Calculated properties

Crystal; System; Theory; Remark; Segregation energy from a substitutional site in bulk Si (negative if bound) [eV]
As substituting for Si at the Σ5 (310)[001] symmetric tilt grain boundary in diamond-cubic Si; substituting for Si 0.9 Å from the boundary plane, charge 0, one solute atom per 0.94 nm²; DFT (r2SCAN); "not checked against measurements; a carrier is delocalized, so it depends on the cell's size"; -0.06